Computed values

[r²SCAN+D3(BJ)] γ-indium monoselenide [#160], at p = 3 GPa: calculated band gap = 0.91 eV [lab value: InSe (γ, R3m) at ambient pressure: band gap = 1.29 eV]